First-principles data

Formula, Case, Method, Remark, Result
gas-phase ligand exchange between MoO₂F₂ and BH₃ to form MoH(O)₂F and BH₂F, -, PW6B95-D3(BJ)//ωB97X-D3(BJ), not checked against measurements, enthalpy change from reactants to products at 298 K -27.8 kJ mol⁻¹
gas-phase reaction Nb(CH3O)5 → NbH(CH3O)4 + HCHO, -, CCSD(T)//PBE0-D3(BJ), not checked against measurements, molar enthalpy of reaction at 298 K 204.0 kJ mol⁻¹
the gas-phase silylation GaF3 + SiH4 → Ga(SiH3)F2 + HF, -, r²SCAN-D4//ωB97X-D3(BJ), not checked against measurements, enthalpy change from reactants to products at 298 K 31.6 kJ mol⁻¹
the gas-phase reaction VCl4 + HF → VFCl3 + HCl, -, PBE0-D3(BJ), not checked against measurements, "reaction enthalpy change, ΔH_rxn (298 K) -6.9 kJ mol⁻¹; reaction entropy at a temperature of 298 K and a pressure of 1 bar 16 J/(mol K)"
the gas-phase reaction Al(CH3CH(CH2)CH3)3 → Al(CH3CH(CH2)CH3)2 + CH3CH(CH2)CH3, -, RPBE//PBE0-D3(BJ), not checked against measurements, molar enthalpy of reaction at 298 K 267.2 kJ mol⁻¹
gas-phase reaction AlH2(iPr-amd) → AlH(CH3CH(CH3)NC(CH2)NCH(CH3)CH3) + H2, "iPr-amd: N,N'-diisopropylacetamidinate", ωB97M-V//PBE0-D3(BJ), not checked against measurements, molar enthalpy of reaction at 298 K 159.7 kJ mol⁻¹
gas-phase reaction CH3NCNCH3 → CH3NC + CH3N, -, CCSD(T)//PBE0-D3(BJ), not checked against measurements, molar enthalpy of reaction at 298 K 316.0 kJ mol⁻¹
gas-phase reaction AlH2(SMe) → AlH + MeSH, -, CCSD(T)//PBE0-D3(BJ), not checked against measurements, "reaction enthalpy change, ΔH_rxn (298 K) 219.1 kJ mol⁻¹"
gas-phase ligand exchange between WOCl₄ and AlH₃ to form WH(O)Cl₃ and AlH₂Cl, -, PBE0-D3(BJ)//ωB97X-D3(BJ), not checked against measurements, enthalpy change from reactants to products at 298 K -84.8 kJ mol⁻¹
the gas-phase reaction Ga(OiPr) → Ga(OH) + propene, -, ωB97M(2)//PBE0-D3(BJ), not checked against measurements, "reaction enthalpy change, ΔH_rxn (298 K) 58.8 kJ mol⁻¹"
the gas-phase silylation Zn(C2H5)2 + SiH2Cl2 → Zn(SiHCl2)(C2H5) + C2H6, -, r²SCAN-D4//ωB97X-D3(BJ), not checked against measurements, enthalpy change from reactants to products at 298 K -50.8 kJ mol⁻¹
gas-phase reaction Al(CH3)2Cl → Al(CH3)Cl + CH3, -, rev-vdW-DF2//PBE0-D3(BJ), not checked against measurements, molar enthalpy of reaction at 298 K 327.5 kJ mol⁻¹